Calculated properties

1. hydroxylated α-cristobalite SiO2(101) with 4.9 single silanols per nm², reaction O-SbI2* + H2O → O-SbI(OH)* + HI (co-reactant's ligand exchange; following O-H* + SbI3 → O-SbI2* + HI; the grafted Sb is bonded to one O of the surface), lateral cell area of 1.63 nm²: transition-state theory on ωB97M-V//r²SCAN+rVV10 (remark: r2SCAN+rVV10 missed its lab check on barriers; a lower path may exist; the products lie above the transition state) log10 of the gas-surface reaction rate in s⁻¹ per free site at a reactant gas pressure of 1 Torr and 100 °C -5.6, log10 of the gas-surface reaction rate in s⁻¹ per free site at a reactant gas pressure of 1 Torr and 200 °C -4.2, log10 of the gas-surface reaction rate in s⁻¹ per free site at a reactant gas pressure of 1 Torr and 300 °C -3.3, log10 of the gas-surface reaction rate in s⁻¹ per free site at a reactant gas pressure of 1 Torr and 400 °C -2.6, log10 of the surface reaction rate constant in s⁻¹, starting from the adsorbed state, at 100 °C -3.0, log10 of the surface reaction rate constant in s⁻¹, starting from the adsorbed state, at 200 °C 0.1
2. H-Ge(110) surface with each top Ge atom singly terminated, etch step (*Ge)(*GeH)2GeBr + HF(g) → (*Ge)(*GeH)GeBrF + *GeH2 (HF breaking the Ge-Ge chain bond), 1.36 nm² slab model: transition-state theory on RPBE//r²SCAN+rVV10 (remark: r2SCAN+rVV10 missed its lab check on barriers) log₁₀[r(1 Torr, 25 °C)/s⁻¹] for reaction from the gas phase (r per free site) -36.5, log₁₀[r(1 Torr, 250 °C)/s⁻¹] for reaction from the gas phase (r per free site) -19.5, log₁₀[r(1 Torr, 600 °C)/s⁻¹] for reaction from the gas phase (r per free site) -10.3